First-principles data

Formula; Symmetry; Case; Theory; Remark; Result
double perovskite Gd2IrMgO6; -; -; r2SCAN meta-GGA; the crystal is unstable; energy to give off O2 2.92 eV per molecule
AsHgLiO4; I-4, no. 82; -; r2SCAN meta-GGA; the crystal is unstable; energy to give off O2 0.39 eV per molecule
β-silver gallium oxide; -; -; HSE06 hybrid DFT; the crystal is unstable; energy to give off O2 0.27 eV per molecule
LiCuSnO4; C2/m; -; r2SCAN meta-GGA; the crystal is unstable; energy to give off O2 -0.90 eV per molecule
O4Sn3Sr; P-62c, no. 190; -; HSE06 hybrid DFT; the crystal is unstable; energy to give off O2 3.83 eV per molecule
silver(I) arsenate (Ag3AsO4); P-43n, no. 218; -; HSE06 hybrid DFT; -; "energy to give off O2 1.82 eV per molecule; mass that the first step gives off as O2 3.5 %"
Ruddlesden-Popper bilayer calcium ruthenate; -; -; r2SCAN meta-GGA; the crystal is unstable; energy to give off O2 3.89 eV per molecule
Cd5HgO6; C2/m, no. 12; species: O2; r2SCAN meta-GGA; -; "energy to give off O2 1.80 eV per molecule; mass that the first step gives off as O2 1.9 %"
GdO4Pd2; I4_1/a, no. 88; species: O2; r2SCAN meta-GGA; -; "energy to give off O2 2.13 eV per molecule; mass that the first step gives off as O2 1.8 %"